DFT results

Task: estimate the r2SCAN meta-GGA result for Ba substituting for K in Rb4K2Fe2O5 in Cm (1 in 4) (remark: doubtful: the moment doesn't fit the electron count, so bands are partly filled on this k-mesh).
Answer: net spin moment of the cell 0.560 μB and largest spin moment on one atom 3.416 μB